{"compound": "Sn₂PtS₄Se₂", "space_group": "Cm", "system": "atomically thin sheet, 1 layer thick", "method": "HISS", "computed band gap [eV]": 2.30}
{"compound": "Hf3Zn2", "space_group": "P4/mmm", "system": "(101) surface, 6.3 Å film", "method": "PET-MAD-S 1.6 (machine-learned potential)", "E_surf [J/m^2]": 1.99}
{"compound": "BaPdP", "space_group": "P6₃/mmc", "method": "HISS+SOC", "D(E) averaged from about 0.2 eV below to about 0.2 eV above E_F [states/eV per atom]": 0.251}
{"compound": "HgZn₃STe₃ (112̄0) surface", "space_group": "P3m1", "system": "thickness t = 4.2 Å", "method": "HSE12s", "EA [eV]": 2.98}
{"compound": "Mg₂ScSn₃ (100) surface", "space_group": "Cmmm", "system": "thickness t = 4.5 Å", "method": "r²SCAN", "E_surf [J/m^2]": 0.74}
{"compound": "WC-type niobium mononitride", "system": "molybdenum substitutional on niobium (Mo_Nb), 25% Mo substitution", "method": "SOGGA", "D(E) averaged from about 0.4 eV below to about 0.4 eV above E_F [states/eV per atom]": 0.264}
{"compound": "Ge₂Si₃C₂", "space_group": "Cm", "system": "neutral germanium vacancy defect (Vac_Ge) (site 3 of 4), simulation box of 42 atoms", "method": "DFT-LDA", "D(E) averaged from about 0.4 eV below to about 0.4 eV above E_F [states/eV per atom]": 0.221}
{"compound": "CaCo₄P₂", "space_group": "P4₂/mnm", "method": "SOGGA", "D(E) averaged from about 0.4 eV below to about 0.4 eV above E_F [states/eV per atom]": 0.986}
{"compound": "Co₂PtAl₃", "system": "(110)-oriented film, thickness t ≈ 8 Å (ordered-cell indices)", "method": "GGA-PBEsol", "D(E) averaged from about 0.2 eV below to about 0.2 eV above E_F [states/eV per atom]": 0.656, "spin polarization near E_F [%]": -20.10, "maximum local spin moment [μB]": 0.783}
{"compound": "Ta₂MoSi₂C₅", "space_group": "P3m1", "system": "gallium substitutional on silicon (Ga_Si) (site 1 of 2), 1 out of 8", "method": "rev-vdW-DF2", "D(E) averaged from about 0.4 eV below to about 0.4 eV above E_F [states/eV per atom]": 0.407}
{"compound": "HfZr4PtS12", "space_group": "C2/m", "method": "PET-OMat-S+D3(BJ) (machine-learned potential)", "atomic volume [Å³ per atom]": 21.3}
{"compound": "La₃Bi₂Se (101̄0) surface", "space_group": "P3̄m1", "system": "thickness t = 11.7 Å", "method": "HSE03", "D(E) averaged from about 0.2 eV below to about 0.2 eV above E_F [states/eV per atom]": 0.565}